Simulation summary

r²SCAN gives InAl2P3 (010) (Imm2) (5.9 Å thick film) a calculated bandgap energy of 0.64 eV.
PBE gives the (11-20) surface of Ga2Al2As3Sb (R3m) (6.2 Å film) an E_vac − E_VBM of 5.06 eV.
PBEsol gives a (10-10) slab of Sc2Pb (ca. 9 Å thick, outermost scandium exchanged for hafnium) a work function Φ of 3.75 eV.
Stillinger-Weber (force field) gives ordered Cd0.75Zn0.25Se (Amm2) a cell volume per atom of 26.4 Å³/atom.